DFT results

RPBE//rev-vdW-DF2 predicts that the reaction MoCp(CO)2(NO)* → Mo(cyclo[CCHCHCHCH])(CO)2(NO)* + H* on Mo(321) precovered with 10.8 NH per nm² (surface cell area 1.67 nm²) (remark: the surface itself rearranges; an adsorbed state may be short-lived; it may split as it lands; the barrier may be far too high, as the path may not begin at the reactant's lowest pose) has a transition-state energy relative to the adsorbed reactant of 1.77 eV.
optB88-vdW//rev-vdW-DF2 gives CH₂CCH(CH₂)O* → CH₂CH(O)CCH* + H* on Rh(100) (remark: the same calculation in rev-vdW-DF2 missed its lab check) a transition-state energy relative to the adsorbed reactant of 0.34 eV.
r2SCAN+rVV10//rev-vdW-DF2 predicts that the reaction Ru(CH2CHCHCH2)(PhEt)* → Ru(CH2CHCHCH2)* + PhEt* on Ru(0001) precovered with 7.5 NH per nm² (1.59 nm² cell, PhEt: ethylbenzene) (remark: the same calculation in rev-vdW-DF2 missed its lab check on clean surfaces' barriers; an adsorbate's ring lies on the surface, and has nearly left its metal; the layer has a lower arrangement that the search missed; the saddle has no imaginary mode on a rigid slab; the top lies below the separated reactants or products) has a transition-state energy relative to the adsorbed reactant of -0.08 eV.
rev-vdW-DF2 predicts that the reaction Al(N(CH3)2)2F* → Al(N(CH3)2)2* + F* on Al/Ru-terminated RuAl(110) (remark: this method missed its lab check) has a transition-state energy relative to the adsorbed reactant of 1.28 eV and an ETS relative to the gas-phase reactant of -1.60 eV.
r2SCAN+rVV10//rev-vdW-DF2 predicts that the reaction cyclo[CH2CH2CH2CH2CH2]* → cyclo[CH2CH2CH2CH2CH]* + H* on Ir(100) (remark: the same calculation in rev-vdW-DF2 missed its lab check) has a transition-state energy relative to the adsorbed reactant of 0.32 eV and an ETS relative to the gas-phase reactant of -0.53 eV.
rev-vdW-DF2 gives the reaction Co(CH2CHCH2)(CO)2* → Co(CO)2* + CH2CHCH2* on Co/Si-terminated CoSi2(110) (remark: this method missed its lab check; the barrier may be too low, as DFT didn't follow the whole path) a transition-state energy relative to the adsorbed reactant of 0.70 eV.